Within rev-vdW-DF2, a single Pb adatom on Si(100)-(2×1):Cl (1 Cl per Si dimer atom) (remark: the same calculation in r2SCAN+rVV10 missed its lab check on metal adatoms; the adatom is metastable, as it's lower once it enters or rearranges the surface) is found to have an adatom adsorption energy E_ads (gas-phase atom as zero, negative if bound) of -1.633 eV. a single Mn adatom on bare CoSi2(111), ending in a Si-Co-Si trilayer was studied in rev-vdW-DF2 (remark: the same calculation in r2SCAN+rVV10 missed its lab check on metal adatoms), where its adatom adsorption energy E_ads (gas-phase atom as zero, negative if bound) equals -4.362 eV. a lone Co adatom on the Ag-alloyed Ru(0001) surface, with Ag in 25% of top-layer sites was studied in DFT (PBEsol) (remark: the same calculation in r2SCAN+rVV10 missed its lab check on metal adatoms; the added element's arrangement is assumed), where its adatom adsorption energy E_ads (gas-phase atom as zero, negative if bound) equals -5.008 eV. Within r2SCAN+rVV10, an individual osmium atom on a bare (0001)-oriented alpha-Al₂O₃ substrate (remark: this method missed its lab check on metal adatoms) is found to have an adatom adsorption energy E_ads (gas-phase atom as zero, negative if bound) of -2.155 eV. Within r2SCAN+rVV10, a single W adatom on Au(111) under 1.5% of biaxial compression (remark: this method missed its lab check on metal adatoms; the adatom is metastable, as it's lower once it enters or rearranges the surface) is found to have an adatom adsorption energy E_ads (gas-phase atom as zero, negative if bound) of -3.025 eV. Within DFT (PBEsol), a lone Sn ad-atom on Cu(100) (remark: the same calculation in r2SCAN+rVV10 missed its lab check on metal adatoms) is found to have an adatom adsorption energy E_ads (gas-phase atom as zero, negative if bound) of -4.125 eV. a lone Bi ad-atom on Mg(0001) was studied in r2SCAN+rVV10 (remark: this method missed its lab check on metal adatoms), where its adatom adsorption energy E_ads (gas-phase atom as zero, negative if bound) equals -2.754 eV. a lone Ge ad-atom on W(100) was studied in RPBE (remark: not checked against measurements), where its adatom adsorption energy E_ads (gas-phase atom as zero, negative if bound) equals -5.467 eV. a single Pd adatom on 4H-SiC(0001), with one H on each top Si atom was studied in DFT (PBEsol) (remark: the same calculation in r2SCAN+rVV10 missed its lab check on metal adatoms), where its adatom adsorption energy E_ads (gas-phase atom as zero, negative if bound) equals -3.042 eV. Within HSE06+D3(BJ)//r2SCAN+rVV10, a single P adatom on monolayer 1T-ZrS2 (remark: not checked against measurements) is found to have an adatom adsorption energy E_ads (gas-phase atom as zero, negative if bound) of -1.657 eV. Within r2SCAN+rVV10, a single Bi adatom on Pd(111) (remark: this method missed its lab check on metal adatoms; the slab's magnetism may be an artefact) is found to have an adatom adsorption energy E_ads (gas-phase atom as zero, negative if bound) of -4.287 eV. Within RPBE, a single Ti atom adsorbed on Ag(111) at a biaxial strain of −1.5% (remark: the same calculation in r2SCAN+rVV10 missed its lab check on metal adatoms) is found to have an adatom adsorption energy E_ads (gas-phase atom as zero, negative if bound) of -2.096 eV. Within rev-vdW-DF2, a single nickel adatom on a bare ZrN(100) surface (remark: the same calculation in r2SCAN+rVV10 missed its lab check on metal adatoms; the program warned about an electronic state) is found to have an adatom adsorption energy E_ads (gas-phase atom as zero, negative if bound) of -3.476 eV. a single Mo adatom on Al(111) with Cu in a quarter of its top layer was studied in DFT (PBEsol) (remark: the same calculation in r2SCAN+rVV10 missed its lab check on metal adatoms; the adatom is metastable, as it's lower once it enters or rearranges the surface; the adatom is partly embedded, or the surface buckles under it; functionals disagree on its spin; the added element's arrangement is assumed), where its adatom adsorption energy E_ads (gas-phase atom as zero, negative if bound) equals -4.732 eV. Sn/1T-SnS₂ monolayer (single adatom) was studied in rev-vdW-DF2 (remark: the same calculation in r2SCAN+rVV10 missed its lab check on metal adatoms), where its adatom adsorption energy E_ads (gas-phase atom as zero, negative if bound) equals -2.866 eV. an adsorbed In monomer on the clean (001) surface of beta-Mo₂N was studied in rev-vdW-DF2 (remark: the same calculation in r2SCAN+rVV10 missed its lab check on metal adatoms), where its adatom adsorption energy E_ads (gas-phase atom as zero, negative if bound) equals -2.934 eV. a single Sn adatom on Hf(0001) was studied in DFT (PBEsol) (remark: the same calculation in r2SCAN+rVV10 missed its lab check on metal adatoms), where its adatom adsorption energy E_ads (gas-phase atom as zero, negative if bound) equals -4.390 eV. Within rev-vdW-DF2, a single oxygen adatom on a bare TiC(100) surface (remark: not checked against measurements) is found to have an adatom adsorption energy E_ads (gas-phase atom as zero, negative if bound) of -5.628 eV. Within r2SCAN+rVV10, a single Mo atom adsorbed on Pt(111) at a biaxial strain of −1.5% (remark: this method missed its lab check on metal adatoms; the program warned about an electronic state) is found to have an adatom adsorption energy E_ads (gas-phase atom as zero, negative if bound) of -4.171 eV. Within HSE06+D3(BJ)//r2SCAN+rVV10, an isolated Al atom adsorbed on 1L-MoS₂ at +3% biaxial strain (remark: the same calculation in r2SCAN+rVV10 missed its lab check on metal adatoms; the program warned about an electronic state; may depend on the cell and k-mesh) is found to have an adatom adsorption energy E_ads (gas-phase atom as zero, negative if bound) of -2.210 eV. Within r2SCAN+rVV10, Cl/WC(0001) (W-terminated, clean), single adatom (remark: not checked against measurements) is found to have an adatom adsorption energy E_ads (gas-phase atom as zero, negative if bound) of -4.815 eV. Within rev-vdW-DF2, a single manganese adatom on a bare MgO(100) surface (remark: the same calculation in r2SCAN+rVV10 missed its lab check on metal adatoms) is found to have an adatom adsorption energy E_ads (gas-phase atom as zero, negative if bound) of -0.864 eV. a lone Co adatom on the Ga-alloyed Mo(110) surface, with Ga in 25% of top-layer sites was studied in DFT (PBEsol) (remark: the same calculation in r2SCAN+rVV10 missed its lab check on metal adatoms; the added element's arrangement is assumed), where its adatom adsorption energy E_ads (gas-phase atom as zero, negative if bound) equals -4.913 eV. a lone Co ad-atom on Ni(100) was studied in RPBE (remark: the same calculation in r2SCAN+rVV10 missed its lab check on metal adatoms), where its adatom adsorption energy E_ads (gas-phase atom as zero, negative if bound) equals -3.555 eV.